First-principles data

| formula | symmetry | case | functional | remark | result |
|---|---|---|---|---|---|
| VScF6 | Fm-3m, no. 225 | - | rSCAN | doubtful: the run may have ended in a false, metastable or unconverged electronic or spin state | density of states within about 0.4 eV of the Fermi level 0.499 states/eV per atom |
| SnNiPd2 | Fm-3m, no. 225 | using the Pd2AgSn cell parameters | DFT (r2SCAN) | - | mean distance to the nearest neighbour 2.790 Å; mean distance from the Ni site to its 8 nearest neighbours 2.790 Å |
| TaCsO3 | Pm-3m, no. 221 | - | r2SCAN50 | - | calculated band gap 6.05 eV |
| GaAl4Pt | P4/mmm, no. 123 | - | PET-OMat-S (machine-learned potential) | - | lowest optical phonon at the zone centre (negative if imaginary) 101.4 cm⁻¹ |
| Ag2Au3 | C2/m, no. 12 | at a pressure of 4 GPa | DFT (r2SCAN) | without LO-TO splitting | highest zone-center phonon frequency 161 cm-1 |
| C11b AlCr2 | I4/mmm, no. 139 | biaxially strained by +1.6% in the (110) plane, cell otherwise fixed | MACE-MPA-0 (machine-learned potential) | - | lowest optical phonon at the zone centre (negative if imaginary) 164.1 cm⁻¹ |
| SrSbAsO6 | P312, no. 149 | - | DFT (r2SCAN) | without LO-TO splitting | highest zone-center phonon frequency 708 cm-1 |
| Ti2HfBi | P4/mmm | - | hybrid DFT (HSE06) | - | calculated band gap 0.00 eV |
| Fe2SrO6 | P-31m, no. 162 | - | hybrid DFT (HSE06) | not the ground state | largest spin moment on one atom 2.768 μB |
| PbSn8Ge | P4/m, no. 83 | - | DFT (r2SCAN) | - | volume 27.0 Å³/atom |
| AuCo7 | Fm-3m, no. 225 | - | MACE-MPA-0 (machine-learned potential) | - | shear modulus (Hill average) 96.41 GPa; Young's modulus (Hill average) 247.5 GPa; elastic constant C11 273.2 GPa; elastic constant C12 149.5 GPa; elastic constant C44 129.8 GPa; Poisson's ratio (Hill average) 0.284 |
| ordered Cs1.5Rb0.5Te | P-4m2, no. 115 | - | PET-MAD-S 1.6 (machine-learned potential) | - | volume 57.5 Å³/atom |
| AgCuSr2P2 | P-6m2, no. 187 | - | r2SCAN-L | - | formation energy -0.84 eV/atom |
| Sn3O4 | P21/c, no. 14 | uniaxial ε_[001] = +2%, ε_⊥ = 0 | HSE12s | - | calculated smallest direct gap 2.623 eV |
| AgPt6Mg | Fm-3m, no. 225 | - | DFT-PBEsol | - | shear modulus (Hill average) 73.71 GPa; Young's modulus (Hill average) 199.4 GPa; elastic constant C11 289.5 GPa; elastic constant C12 193.3 GPa; elastic constant C44 98.15 GPa; Poisson's ratio (Hill average) 0.353 |
| GaPt2Zn4Si | P-6m2, no. 187 | - | PET-OMAD-S (machine-learned potential) | - | formation energy -0.40 eV/atom |